Calculated properties

Within PBEsol, Mn-decorated Σ5 (210)[001] symmetric tilt GB in face-centred cubic Cu (substituted for Cu, areal solute concentration 7.0 atoms/nm²) is found to have a magnetic moment of the Mn solute of 3.80 μB. a Si dangling bond (backed by two Ge and one O) near the interface of HfO2/SiO2 on Si0.75Ge0.25(001) strained to Si (0.4 Å into the Si0.75Ge0.25 from interface 4, the lower (001) face of Si0.75Ge0.25 against SiO2, total charge 0, reaction: Si-H + H′2 → Si-H′ + HH′) was studied in RPBE (remark: one path at one site in one model; the reactants have a lower arrangement; the same calculation in HSE06 missed its lab check), where its forward barrier equals 1.61 eV and its reaction energy (final less initial state) equals -0.71 eV. Within HSE06 on r2SCAN geometries, an O atom (bonded to 2 In and 1 Ga; 3.14 Å from the defect) at an O vacancy holding one H (charge -1; as H on metal; the missing O was bonded to 1 In, 1 Ga and 1 Zn; nearest metals In at 2.0 Å, Zn at 2.0 Å, Ga at 2.0 Å, Ga at 3.0 Å and Zn at 3.7 Å) in low-density non-crystalline InGaZnO4 (mass density 4.75 g/cm³) (remark: such values missed their lab check; a learned potential made the glass; it may ionize in a larger cell; metals trap two of the electrons, and in HSE06 such forms are almost never as stable as charge +1) is found to have a quadrupole coupling C_Q of ¹⁷O of -5.60 MHz. Within harmonic transition-state theory on RPBE//rev-vdW-DF2, formation of cyclo[CH(Si)CHCHCHCH]* and Cl* from cyclo[CH(SiCl)CHCHCHCH]* on the CoSi2(110) facet with Co/Si termination is found to have a log10 of the forward rate constant in s⁻¹ (200 °C) of 11.3, a log10 of the forward rate constant in s⁻¹ (300 °C) of 11.9, a log10 of the forward rate constant in s⁻¹ (400 °C) of 12.3 and a log10 of the backward rate constant in s⁻¹ (300 °C, per site at unit coverages) of 7.7. Within RPBE + a Boltzmann size-effect model, hexagonal close-packed rhenium (orientation-averaged, single crystal, diffuse surface scattering (p = 0)) (remark: the lattice has imaginary phonons at 295 K in one or more functionals) is found to have a thin-film resistivity at 295 K (5 nm thick) of 21.7 μΩ cm, a thin-film resistivity at 295 K (10 nm thick) of 18.3 μΩ cm, a thin-film resistivity at 295 K (20 nm thick) of 16.6 μΩ cm and a thin-film resistivity at 295 K (50 nm thick) of 15.6 μΩ cm. a 5-layer stack of BN in Ab Bc Ab Ba Ac stacking (site order: bottom to top, uppercase = anion) was studied in optB86b-vdW (remark: not checked against measurements), where its spacing between the facing atomic planes of layers 1 and 2 (from the bottom) equals 3.258 Å, its spacing between the facing atomic planes of layers 2 and 3 (from the bottom) equals 3.247 Å, its spacing between the facing atomic planes of layers 3 and 4 (from the bottom) equals 3.259 Å and its spacing between the facing atomic planes of layers 4 and 5 (from the bottom) equals 3.255 Å. The reaction O-H* + HfCp(NMe2)3 → O-Hf(C5H5)(NMe2)2* + HNMe2 (HfCp(NMe2)3 = (cyclopentadienyl)tris(dimethylamido)hafnium) on amorphous MoO3 with 4.1 OH per nm² (a model of molybdenum's native oxide) (1.46 nm² cell, gas at 10 Pa) was studied in transition-state theory on r2SCAN+rVV10 (remark: not checked against measurements; an upper limit; one patch of a glass that a learned potential made), where its Arrhenius activation energy of desorption of the gaseous product (250 °C) equals 0.64 eV, its log10 of the prefactor of desorption of the gaseous product in s⁻¹ (250 °C) equals 18.1 and its log10 of the rate constant of desorption of the gaseous product in s⁻¹ (250 °C) equals 11.9. an unsupported (101) nanosheet comprising 8 cationic layers of orthorhombic Pca21-Hf0.5Zr0.5O2 (polar axis c, Hf and Zr in alternate planes, in-plane lattice relaxed, with areas as cut, with 1 × (OH⁻ added on the positive face and H⁺ added on the negative face) per 37 Å² cell) was studied in r2SCAN+rVV10 (remark: not checked against measurements), where its mean bond length of O bound to 2 cations (at the polarization's negative face) equals 1.97 Å, its mean Bader charge of O bound to 2 cations (at the polarization's negative face) equals -1.25 e, its mean bond length of O bound to 3 cations (at the polarization's negative face) equals 2.14 Å, its mean Bader charge of O bound to 3 cations (at the polarization's negative face) equals -1.32 e, its mean bond length of OH bound to 2 cations (at the polarization's negative face) equals 2.21 Å and its mean Bader charge of OH bound to 2 cations (at the polarization's negative face) equals -0.70 e. Within HSE06-D3(BJ)//r2SCAN+rVV10, the reaction CH3* + H* → CH4(g) (recombinative desorption) at an atom of a step's edge and the lower terrace's nearest (Si-CH3 and C-H) on otherwise H-passivated 4H-SiC(000-1) surface with bilayer-high steps (cell cross-section 2.62 nm² parallel to the surface) (remark: r2SCAN+rVV10 missed its lab check on barriers; a state with two lone dangling bonds may have a lower, spin-polarized form) is found to have an activation barrier of 3.30 eV, a reverse barrier (from the adsorbed products) of 0.11 eV and an overall barrier (largest rise from any state to a later one, desorption included) of 3.44 eV. the gas-phase reaction SeI2 + H2O → SeI(OH) + HI was studied in PBE0-D3(BJ) (remark: not checked against measurements), where its reaction enthalpy at 298 K equals 101.3 kJ/mol and its reaction entropy at 298 K and 1 bar equals 5 J/(mol K). an isolated pair of neutral Se and Cs atoms (lowest electronic state found) was studied in scalar-relativistic r2SCAN, where its energy of the next electron configuration found above the lowest (1.4 Å apart) equals 0.55 eV and its energy of the next electron configuration found above the lowest (2.6 Å apart) equals 0.62 eV. wurtzite ZnO (P63mc) was studied in r2SCAN, where its highest phonon frequency equals 17.3 THz and its direction-averaged longitudinal sound speed equals 6.06 km/s. strontium-doped monoclinic ZrO2 (P21/c) with a dopant cation fraction of 6.25%, compensating oxygen vacancies at a site fraction of 3.12% and the dopants filling neighboring cation planes one by one along the polar phase's c direction (Zr30Sr2O62 cell at its equilibrium lattice parameters) was studied in PBEsol (remark: not checked against measurements), where its mean optical permittivity equals 5.16. Beryllium at the silicon position (Be_{Si}) in alpha-quartz silicon dioxide (spin magnetic moments of 1 and 0 μB in charge states +1 and 0, respectively) was studied in HSE06 (remark: the same atoms are lower as another defect; the spin is unsure; from an extrapolated curve; such barriers missed their lab check, and real ones can be far lower), where its classical capture barrier from the configuration-coordinate curves (hole capture at charge 0) equals 0.04 eV and its Marcus capture barrier (hole capture at charge 0) equals 0.06 eV. Carbon at an interstitial site (C_{i}) in B-tantala was studied in r2SCAN, where its Bader charge of the C atom (defect charge +4) equals 2.39 e, its Bader charge of the C atom (defect charge 0) equals 0.27 e and its Bader charge of the C atom (defect charge -2) equals -0.66 e. Al(EtCp)I2 adsorbed on Al/Co-terminated CoAl(110) was studied in optB88-vdW//rev-vdW-DF2 (remark: the same calculation in rev-vdW-DF2 missed its lab check on binding energies; a bond is so stretched that an adsorbate may be little more than its pieces; some starts fell apart, so it may be short-lived), where its harmonic free energy of adsorption at 10 Pa (200 °C) equals -2.34 eV, its harmonic free energy of adsorption at 10 Pa (300 °C) equals -2.02 eV and its harmonic free energy of adsorption at 10 Pa (400 °C) equals -1.70 eV. Within ωB97X-D3(BJ), the gas-phase silylation MoH2Cp2 + SiH4 → MoH2(SiH3)Cp + CpH is found to have an activation entropy at 298 K and 1 bar (from separated reactants, triplet path) of -111.4 J/(mol K) and a zero-point contribution to the activation enthalpy (from separated reactants, triplet path) of -7.6 kJ/mol. The reaction MoO2Cl2 → MoO2Cl* + Cl* at a full inhibitor layer of pyridine (bound by pyridine → pyridine*; 2.5 per nm²) on Ru (0001), bare (cell footprint 1.57 nm²) was studied in rev-vdW-DF2//r2SCAN+rVV10 (remark: not checked against measurements; the inhibitors move aside, over an unknown barrier), where its reaction energy (from the separated reactants to the adsorbed products) equals -2.60 eV. Within HSE06, osmium at the silicon position (Os_{Si}) in β-silicon nitride (P6_3/m) (spin magnetic moments of 0 and 1 μB in charge states 0 and -1, respectively) (remark: such values missed their lab check) is found to have an emission width at 0 K (electron capture at charge 0) of 0.51 eV and an emission width at 0 K (hole capture at charge -1) of 0.52 eV. Within PBE0-D3(BJ), gaseous TiCl3(hmds) (hmds: bis(trimethylsilyl)amido) is found to have a dipole moment of 4.15 D, a HOMO energy of -7.81 eV, a calculated HOMO-LUMO gap of 5.05 eV, a zero-point energy of 614.9 kJ/mol, a standard entropy at 298 K of 646 J/(mol K) and a harmonic wavenumber of the strongest infrared band of 908 cm-1. One impact of a neutral 8 eV He atom on clean (100)-oriented tungsten surface (incidence along the surface normal, impact parameters of 1.45 Å and 1.70 Å with respect to two first-layer W atoms, surface temperature 0 K, depth counted downward from the top host atom) was studied in r2SCAN molecular dynamics (remark: one trajectory, not a mean), where its gain in potential energy (at 0.7 fs) equals 0.06 eV, its gain in potential energy (at 4 fs) equals 0.22 eV, its gain in potential energy (at 7.4 fs) equals 0.63 eV, its gain in potential energy (at 10.9 fs) equals 1.61 eV, its gain in potential energy (at 14.9 fs) equals 4.08 eV and its gain in potential energy (at 20.4 fs) equals 5.88 eV. One Ne atom in methylated silica glass (SiCOH) with equal numbers of methyl groups and Si atoms (simulation cell Si22C22O33H66) (lowest-energy site in one cell, centered 2.65 Å from the nearest atom of the pristine glass, shortest contact Ne–H 2.66 Å) was studied in r2SCAN on r2SCAN+rVV10 geometries (remark: not checked against measurements; the glass is a bond-switching model), where its solution energy (from the free gas, negative if bound) equals -0.06 eV. Within a mean-field microkinetic model on optB88-vdW//rev-vdW-DF2 (worse than guessing on published processes), thermal ALD of IrSi on Si-terminated IrSi(011) (axes b < a < c) from Ir(acac)(CO)2, then SiH4, then H2 (doses: 10 Pa for 2 s then 100 Pa for 10 s then 100 Pa for 10 s, with 5 s purges, acac: acetylacetonate) (remark: this model missed its lab check; growth from the precursor alone may be false; the precursor already loosens a ligand as it lands; the model has no sink for the precursor's carbon, so any that stays limits growth; saturation is unsure, as dense layers rebuild the surface; unlimited, CVD-like growth from an endless supply of gas, off the film's composition, with solid SiO2 favoured; the amount may depend on the film's assumed reach) is found to have a net Ir growth per cycle (400 °C) of 32 atoms/nm² and a net Si growth per cycle (400 °C) of 52 atoms/nm². Randomly distributed Au vacancies in AuAl2 (purple gold) (Fm-3m) (concentration 17% on the gold sublattice, 5.8 per 100 sites overall) was studied in PBEsol (remark: many defects may have changed form on relaxing), where its density equals 6.94 g/cm³ and its volume change from the perfect crystal with as many sites (uncertain by 0.5 points or more) equals -4.0 %.